DFT results

[PBEsol] Th replacing Ir at the Σ5 [001](210) symmetrical tilt boundary of fcc Ir, areal density of 1 Th per 0.17 nm² of interface, extension normal to the interface at 0 K, in-plane cell vectors frozen, 30-site bicrystal, minimum width 3.9 Å, interfaces 13 Å apart, strain relative to the Th-free bicrystal length, tensile stress positive (remark: not fully relaxed): normal stress (at 24% strain) = 16.0 GPa
[RPBE] perfect crystal of fluorite CoSi2, stretched perpendicular to the (111) plane at 0 K, zero lateral and shear strain, smallest unit cell, which cannot slip, positive values tensile: normal stress (at 18% strain) = 24.6 GPa, normal stress (at 21% strain) = 27.5 GPa, normal stress (at 24% strain) = 29.6 GPa, normal stress (at 27% strain) = 31.0 GPa, normal stress (at 28.5% strain) = 31.5 GPa, normal stress (at 29.25% strain) = 31.6 GPa